{"compound": "pair of neutral Ne and Xe atoms in vacuum", "system": "energies in the center-of-mass system, classical scattering by the repulsive branch of the lowest state identified", "method": "scalar-relativistic r2SCAN", "remark": "this method missed its lab check on noble gases' repulsion below 80 eV", "momentum-transfer cross section (at 100 eV) [Å²]": 3.61, "momentum-transfer cross section (at 300 eV) [Å²]": 2.16, "momentum-transfer cross section (at 1000 eV) [Å²]": 1.06, "momentum-transfer cross section (at 3000 eV) [Å²]": 0.494}
{"compound": "an isolated pair of neutral La and Tl atoms", "system": "lowest electronic state found, classical scattering by the repulsive part of the potential, by centre-of-mass energy", "method": "scalar-relativistic Hartree-Fock", "remark": "not checked against measurements", "momentum-transfer cross section (at 100 eV) [Å²]": 6.41, "momentum-transfer cross section (at 300 eV) [Å²]": 4.07, "momentum-transfer cross section (at 1000 eV) [Å²]": 2.36, "momentum-transfer cross section (at 3000 eV) [Å²]": 1.32}
{"compound": "pair of neutral Cu and Y atoms in vacuum", "system": "energies in the center-of-mass system, classical scattering by the repulsive branch of the lowest state identified", "method": "scalar-relativistic CCSD(T)", "remark": "not checked against measurements; less sure, as one determinant describes the pair poorly", "momentum-transfer cross section (at 100 eV) [Å²]": 3.84, "momentum-transfer cross section (at 300 eV) [Å²]": 2.41, "momentum-transfer cross section (at 1000 eV) [Å²]": 1.37, "momentum-transfer cross section (at 3000 eV) [Å²]": 0.727}
{"compound": "an isolated pair of neutral Be and Os atoms", "system": "lowest electronic state found, classical scattering by the repulsive part of the potential, by centre-of-mass energy", "method": "scalar-relativistic ωB97M-V", "remark": "not checked against measurements", "momentum-transfer cross section (at 100 eV) [Å²]": 2.35, "momentum-transfer cross section (at 300 eV) [Å²]": 1.33, "momentum-transfer cross section (at 1000 eV) [Å²]": 0.630, "momentum-transfer cross section (at 3000 eV) [Å²]": 0.279}
{"compound": "an isolated pair of neutral Rb and Sn atoms", "system": "lowest electronic state found, classical scattering by the repulsive part of the potential, by centre-of-mass energy", "method": "scalar-relativistic LDA", "remark": "not checked against measurements", "momentum-transfer cross section (at 100 eV) [Å²]": 5.29, "momentum-transfer cross section (at 300 eV) [Å²]": 3.25, "momentum-transfer cross section (at 1000 eV) [Å²]": 1.80, "momentum-transfer cross section (at 3000 eV) [Å²]": 0.946}
{"compound": "an isolated pair of neutral Co and Te atoms", "system": "lowest electronic state found, classical scattering by the repulsive part of the potential, by centre-of-mass energy", "method": "scalar-relativistic LDA", "remark": "not checked against measurements", "momentum-transfer cross section (at 100 eV) [Å²]": 4.29, "momentum-transfer cross section (at 300 eV) [Å²]": 2.76, "momentum-transfer cross section (at 1000 eV) [Å²]": 1.50, "momentum-transfer cross section (at 3000 eV) [Å²]": 0.798}
{"compound": "an isolated pair of neutral Ne and W atoms", "system": "lowest electronic state found, classical scattering by the repulsive part of the potential, by centre-of-mass energy", "method": "scalar-relativistic Hartree-Fock", "remark": "not checked against measurements", "momentum-transfer cross section (at 100 eV) [Å²]": 3.38, "momentum-transfer cross section (at 300 eV) [Å²]": 1.97, "momentum-transfer cross section (at 1000 eV) [Å²]": 1.03, "momentum-transfer cross section (at 3000 eV) [Å²]": 0.514}
{"compound": "pair of neutral W and Tl atoms in vacuum", "system": "energies in the center-of-mass system, classical scattering by the repulsive branch of the lowest state identified", "method": "scalar-relativistic ωB97M-V", "remark": "not checked against measurements", "momentum-transfer cross section (at 100 eV) [Å²]": 5.92, "momentum-transfer cross section (at 300 eV) [Å²]": 3.85, "momentum-transfer cross section (at 1000 eV) [Å²]": 2.27, "momentum-transfer cross section (at 3000 eV) [Å²]": 1.33}
{"compound": "pair of neutral Ca and Rh atoms in vacuum", "system": "energies in the center-of-mass system, classical scattering by the repulsive branch of the lowest state identified", "method": "scalar-relativistic MP2", "remark": "not checked against measurements; less sure, as one determinant describes the pair poorly; far from CCSD(T), as second order isn't enough", "momentum-transfer cross section (at 100 eV) [Å²]": 3.74, "momentum-transfer cross section (at 300 eV) [Å²]": 2.39, "momentum-transfer cross section (at 1000 eV) [Å²]": 1.33, "momentum-transfer cross section (at 3000 eV) [Å²]": 0.665}
{"compound": "He + He system (two neutral atoms in free space)", "system": "energies in the center-of-mass system, classical scattering by the repulsive branch of the lowest state identified", "method": "scalar-relativistic ωB97M-V", "remark": "the same calculation in r2SCAN missed its lab check on noble gases' repulsion below 80 eV", "momentum-transfer cross section (at 100 eV) [Å²]": 0.307, "momentum-transfer cross section (at 300 eV) [Å²]": 0.0824}
{"compound": "pair of neutral Cd and W atoms in vacuum", "system": "energies in the center-of-mass system, classical scattering by the repulsive branch of the lowest state identified", "method": "scalar-relativistic MP2", "remark": "not checked against measurements", "momentum-transfer cross section (at 100 eV) [Å²]": 5.35, "momentum-transfer cross section (at 300 eV) [Å²]": 3.45}
{"compound": "pair of neutral Si and As atoms in vacuum", "system": "energies in the center-of-mass system, classical scattering by the repulsive branch of the lowest state identified", "method": "scalar-relativistic PBE0", "remark": "not checked against measurements", "momentum-transfer cross section (at 100 eV) [Å²]": 3.30, "momentum-transfer cross section (at 300 eV) [Å²]": 1.89, "momentum-transfer cross section (at 1000 eV) [Å²]": 0.965, "momentum-transfer cross section (at 3000 eV) [Å²]": 0.446}
{"compound": "an isolated pair of neutral Zr and Re atoms", "system": "lowest electronic state found, classical scattering by the repulsive part of the potential, by centre-of-mass energy", "method": "scalar-relativistic CCSD(T)", "remark": "not checked against measurements", "momentum-transfer cross section (at 100 eV) [Å²]": 4.73, "momentum-transfer cross section (at 300 eV) [Å²]": 3.22, "momentum-transfer cross section (at 1000 eV) [Å²]": 1.90}
{"compound": "pair of neutral Br and Bi atoms in vacuum", "system": "energies in the center-of-mass system, classical scattering by the repulsive branch of the lowest state identified", "method": "scalar-relativistic Hartree-Fock", "remark": "not checked against measurements", "momentum-transfer cross section (at 100 eV) [Å²]": 5.60, "momentum-transfer cross section (at 300 eV) [Å²]": 3.52, "momentum-transfer cross section (at 1000 eV) [Å²]": 1.99, "momentum-transfer cross section (at 3000 eV) [Å²]": 1.08}
{"compound": "pair of neutral Pd and W atoms in vacuum", "system": "energies in the center-of-mass system, classical scattering by the repulsive branch of the lowest state identified", "method": "scalar-relativistic ωB97M-V", "remark": "not checked against measurements", "momentum-transfer cross section (at 100 eV) [Å²]": 4.91, "momentum-transfer cross section (at 300 eV) [Å²]": 3.30, "momentum-transfer cross section (at 1000 eV) [Å²]": 1.97, "momentum-transfer cross section (at 3000 eV) [Å²]": 1.12}
{"compound": "pair of neutral N and Ir atoms in vacuum", "system": "energies in the center-of-mass system, classical scattering by the repulsive branch of the lowest state identified", "method": "scalar-relativistic r2SCAN", "remark": "not checked against measurements", "momentum-transfer cross section (at 100 eV) [Å²]": 2.61, "momentum-transfer cross section (at 300 eV) [Å²]": 1.67, "momentum-transfer cross section (at 1000 eV) [Å²]": 0.882, "momentum-transfer cross section (at 3000 eV) [Å²]": 0.422}